Computed values

Hg3SeTe2 (space group Cc)
functional: r2SCAN
E_f: -0.20 eV atom⁻¹

In6AsSb5 (space group Pmm2)
functional: PET-OMat-S (machine-learned potential)
E_f: -0.13 eV atom⁻¹

Pt2Rh3 (space group R-3m)
functional: SevenNet-l3i5 (machine-learned potential)
E_f: 0.01 eV atom⁻¹

GaIn4P4Sb (space group Imm2)
functional: WC
E_f: -0.16 eV atom⁻¹

C6H8Br2N2Ni (space group P2/c)
functional: r2SCAN+rVV10
E_f: -0.25 eV atom⁻¹

Co8NiRu2 (space group C2/m)
functional: PET-OMat-S (machine-learned potential)
E_f: 0.11 eV atom⁻¹

C12H12F12 (space group P-1)
functional: LDA
remark: doubtful: it includes the strain energy of another functional's geometry
E_f: -0.93 eV atom⁻¹

NbRh3 (space group P63/mmc)
functional: WC
remark: doubtful: it includes the strain energy of another functional's geometry
E_f: -0.55 eV atom⁻¹

Hf7Ta (space group I4/mmm)
functional: HSE06
remark: doubtful: the cells may differ in a second way, such as a distortion that only some of them made, so their differences needn't come from the stated change
E_f: 0.23 eV atom⁻¹

B6Co2HfZr (space group C2/m)
functional: OFR2
remark: doubtful: it includes the strain energy of another functional's geometry
E_f: -0.69 eV atom⁻¹

Mg5BeNiSe8 (space group Immm)
functional: r2SCAN+rVV10
E_f: -1.02 eV atom⁻¹

AlMoPt (space group Cmmm)
functional: PBEsol
E_f: -0.40 eV atom⁻¹

Cd2MgTe6Zn3 (space group Cm)
functional: PBEsol
E_f: -0.44 eV atom⁻¹

W4Ru3Ir (space group Fmm2)
functional: vdW-DF-cx
remark: doubtful: it includes the strain energy of another functional's geometry
E_f: -0.03 eV atom⁻¹

GaLa (space group Pm-3m)
functional: r2SCAN+SOC
E_f: -0.63 eV atom⁻¹

Fe2Ga5InLu8 (space group I4/mmm)
functional: HSE06
remark: doubtful: it includes the strain energy of another functional's geometry
E_f: -0.33 eV atom⁻¹